Computed values

K1 Mn2 N2 (space group I4/mmm)
functional: r2SCAN
ΔHf: -0.44 eV atom⁻¹

Be4 Co3 P1 (space group R-3m)
functional: r2SCAN
remark: the magnetic order is undecided
maximum local moment m_max: 0.53 Bohr magnetons
magnetization: 0.00 T
Fermi-level spin polarization magnitude: 0.0 %
lowest energy among non-FM spin configurations, referenced to FM: -3 meV per magnetic atom